[hybrid DFT (HSE06)] a Ge dangling bond (backed by two Ge and one O) with added Cl near the interface of SiO2 on Ge(001), 0.6 Å into the Ge from interface 1 (remark: one site in one model; shallow levels aren't counted; a lower structure may be missing): single stable charge state over the full range of EF in the Ge gap = 0.00 e